Simulation summary

| compound | space group | case | functional | remark | result |
|---|---|---|---|---|---|
| Cu2Co2Al7 | C2/m | - | r2SCAN | - | volume 13.3 A^3/atom |
| Rb₄PtAs₂ | R-3m, rhombohedral | (11-20) facet, 8.7 Å thick film | MS-B86bl | doubtful: it includes the strain energy of another functional's geometry | surface formation energy 0.23 J m⁻² |
| LaRh₂P₂ | P3₂21, trigonal | neutral antisite P on the Rh sublattice (P_Rh) (site 2 of 2), pure-element reservoirs, 30-atom supercell | HSE06 | doubtful: it includes the strain energy of another functional's geometry | ΔEf 2.88 eV |
| Ca₅MgS₆ | C2/m, monoclinic | - | HSE06 | - | calculated maximum gap around the Fermi energy 3.533 eV; calculated energy gap between occupied and unoccupied states 3.533 eV |
| Mg₂CdZnTe₄ | I-42m, tetragonal | neutral Zn monovacancy (V_Zn), simulation box of 32 atoms | r2SCAN | - | average outward displacement of the defect's nearest neighbors -0.058 angstrom; greatest distance moved by any host atom 0.083 angstrom |
| Cr₂Co | I4/mmm, tetragonal | - | rSCAN | - | density of electronic states g(E) within roughly 0.4 eV on either side of the Fermi level 0.854 states/eV per atom |
| MnRh6Al5 | Cmmm | (010) surface, 12.6 Å film | PBEsol+DMFT | - | largest persistent d-electron local moment in the paramagnet 3.873 μB; highest instantaneous on-site magnetic moment of the d electrons 3.990 μB |
| Ru₃Ga₂Al | Cmmm, orthorhombic | (010) facet, 12.7 Å thick film | TM | doubtful: it includes the strain energy of another functional's geometry | surface formation energy 2.30 J m⁻² |
| NaScBi₂O₆ | R3, rhombohedral | Te substituting for Bi (Te_Bi) (site 1 of 2), substituted fraction x = 1/8 | BEEF-vdW | - | calculated energy gap between occupied and unoccupied states 0.000 eV |
| Ir₈Rh | I4/mmm, tetragonal | (100) facet, 16.2 Å thick film | HISS | - | calculated energy band gap 0.00 eV |
| RbMgBi | P4/nmm, tetragonal | Te substituting for Bi (Te_Bi), substituted fraction x = 1/8 | r²SCAN+rVV10 | doubtful: it includes the strain energy of another functional's geometry | substitution energy -0.14 eV |
| TiPt6Ga | P4/mmm | neutral Ga-on-Pt antisite (next to 2 Ga, 8 Pt and 2 Ti), 32-atom cell, from the pure elements | r²SCAN+SOC | doubtful: it includes the strain energy of another functional's geometry | ΔEf -0.34 eV |
| Co₂SnGe | P2₁/c, monoclinic | (001) facet, 10.7 Å thick film | HSE06 | - | calculated energy band gap 0.00 eV |
| NbW₃S₆Se₂ | P3m1, trigonal | Cl substituting for Se (Cl_Se) (site 2 of 2), substituted fraction x = 1/8 | r²SCAN+rVV10+SOC | - | density of electronic states g(E) within roughly 0.4 eV on either side of the Fermi level 0.279 states/eV per atom |
| Fe₂CoNi₄ | I4/mmm, tetragonal | (110) facet, 5.2 Å thick film | PBEsol | - | density of electronic states g(E) within roughly 0.2 eV on either side of the Fermi level 1.420 states/eV per atom; spin polarization near the Fermi level -68.47 %; max. atomic spin moment ms 2.939 μB |
| ZrWO₄ | I4₁/amd, tetragonal | (110) facet, 7.0 Å thick film | r2SCAN | - | ⟨dNN⟩ 2.022 angstrom; z_max − z_min of the slab's atomic positions 6.090 angstrom; minimum interatomic distance 1.970 angstrom |